wurtzite GaN (P6_3mc), complex of a substitutional Cd impurity at the Ga site and a substitutional Cd impurity at the Ga site, in its lowest form at each charge by r2SCAN (remark: the spin is unsure; not checked against measurements) → transition level above valence band (+1/0) 0.01 eV, pressure coefficient of the transition level's height above the valence band (+1/0) -1 meV/GPa, pressure coefficient of the transition level's depth below the conduction band (+1/0) 36 meV/GPa
fluorinated wurtzite ZnO(10-10) slab, 11.9 F per nm², Cl atom (in Cl2HSi; bonded to Si; Cl-Si 2.03 Å) of reacted SiHCl3 (split into Cl2HSi (on O) and Cl (on Zn)), coverage 0.75 per nm² by r2SCAN ΔSCF on r2SCAN+rVV10 geometries (remark: its lab check passed, but had no case like this; the surface is metastable, as it has a lower form; other products may be lower) → core-level Cl 2p3/2 binding energy (from the vacuum level of the adsorbate-free surface, calibrated to one measured line) 206.70 eV